First-principles data

crystal; space group; theory; remark; result
K4Mg2PbSn; Amm2; r2SCAN shifted to the HSE06 gap + spin-orbit coupling; -; "na(589 nm) 3.24; index of refraction for b-polarized light (589 nm) 2.12; index of refraction for c-polarized light (589 nm) 2.91"
tetragonal Sc3MgGa2; No. 123; DFT (r2SCAN); metallic, and in good metals electrons carry most of the heat; "B/G ratio 1.82; longitudinal sound velocity 5.43 km s⁻¹; transverse speed of sound 3.06 km s⁻¹; average acoustic velocity 3.40 km s⁻¹; characteristic Debye temperature Θ 373 K; minimum lattice thermal conductivity κ_min 0.87 W m-1 K-1"
tetragonal Na5I4Cl; No. 139; r2SCAN+rVV10; -; theoretical E_gap 4.41 eV
triclinic C9H9NO4; No. 2; r2SCAN+rVV10; -; "average Bader volume of C 9.1 Å³; average Bader volume of H 5.8 Å³; average Bader volume of O 16.0 Å³; average Bader volume of N 6.8 Å³"
rhombohedral BaNb2O3(AsO4)2; No. 166; DFT (r2SCAN); -; "elastic stiffness C11 186 GPa; elastic stiffness C12 79.2 GPa; elastic stiffness C13 39.1 GPa; elastic stiffness C33 96.2 GPa; elastic stiffness C44 46.8 GPa; elastic stiffness C14 12.9 GPa"
tetragonal YIr2GeSi; No. 129; DFT (r2SCAN); -; theoretical E_gap 0.00 eV
tetragonal MgTa2Ni9; No. 123; DFT (r2SCAN); -; "Drude plasma energy ħΩ_p 2.19 eV; √⟨v_F²⟩ 4.45 ×10⁵ m/s; ρλ 52.4 ×10⁻¹⁶ Ω m²; minimum plasma frequency 1.71 eV; max. plasma freq. 2.40 eV; product of bulk resistivity and mean free path (ρ0λ) along the optimal axis 44.9 ×10⁻¹⁶ Ω m²"
wurtz-kesterite Li2ZnGeSe4; -; DFT (r2SCAN); -; "magnitude of e²qQ/h at the Ge site 2.88 MHz; highest pure quadrupole resonance frequency of germanium 0.464 MHz"